Crystal, Space group, System, Functional, Remark, Result
H interstitial near the interface between HfO2 and Ga-terminated GaAs(001), -, "0.1 Å into the amorphous HfO2 from interface 2, the lower cation-terminated (001) face of GaAs against HfO2, bonded to 1 O at charge +1, bonded to 1 Ga + 1 Hf at charge -1", TASK, "one site in one model; the H stays a proton, with its electrons on the stack's own atoms; the same calculation in HSE06 missed its lab check", defect effective U parameter centered on charge state 0 -1.11 eV
interstitial O near the a-ZrO2/a-Al2O3 interface, -, "5.1 Å from interface 2 in a-Al2O3, bonded to 2 O for q = +2 and to 3 Al for q = -2", r²SCAN, one site in one model; a metastable level in HSE06; the glass itself may hold the carrier; the defect moves or rebonds away from this site; not converged with the cell's size; the same calculation in HSE06 missed its lab check, (-1/-2) charge transition level above the VBM of amorphous ZrO2 0.98 eV
Pd2Si, P-62m, "vacancy-mediated migration of sodium, substitutional on the Pd site, paired with V_Pd", PBEsol on r²SCAN geometries, not checked against measurements; activation energies built on it missed their lab check, activation energy for migration within the (001) plane 1.35 eV; upper limit on the migration energy for diffusion in all three dimensions 1.85 eV; energy of the highest solute–vacancy exchange transition state above the lowest-energy solute–vacancy pair 0.56 eV
"hydroxylated α-cristobalite SiO2(101) (single silanols, 4.9 OH/nm²)", -, "F atom (in F4HO2W; bonded to W; accepting 2 H bonds from O; one of 4 alike) of the adsorbed product of the step O-WF5* + H2O2 → O-WF4(OOH)* + HF (earlier: WF6 binds at O-H and loses F as HF), surface coverage 0.61 nm⁻²", PBEsol ΔSCF on r²SCAN+rVV10 geometries, "its lab check passed, but had no case like this; the product may have lower forms", "F 1s BE (vs. E_vac of the adsorbate-free surface, one-point calibration to experiment) 691.31 eV"